{"formula": "OH-terminated α-cristobalite SiO2(101) with 4.9 single Si-OH groups per nm²", "case": "band of the Si-O stretch of OH bonded to Si (mixed with the symmetric N-C stretch of CH3 bonded to N; one mode per cell) at the reacting site after the step O-H* + HfCp(NMe2)3 → O-Hf(NMe2)3* + CpH, computational cell 1.6 nm² in area", "xc": "r²SCAN+rVV10", "remark": "the product may have lower forms", "mean length of the stretching bonds [Å]": 1.607, "Cartesian force constant between the bond's two atoms (along the bond) [eV/Å²]": 28.7, "share of the named motion in the band [%]": 57}